{"compound": "triclinic Ga9As8N", "space_group": "P1, no. 1", "method": "r2SCAN", "G-modulus [GPa]": 50, "Young's modulus (Y) [GPa]": 124}
{"compound": "tetragonal BiSc2O", "space_group": "P4/nmm, no. 129", "method": "r2SCAN+rVV10", "magnetization M [μB per atom]": 0.00}
{"compound": "trigonal HgSi2O4", "space_group": "P3m1, no. 156", "method": "HSE06", "formation enthalpy [eV atom⁻¹]": -2.47}
{"compound": "cubic Ti4Mg3PbO12", "space_group": "Im-3, no. 204", "method": "G0W0 with spin-orbit coupling", "calculated Eg [eV]": 3.83}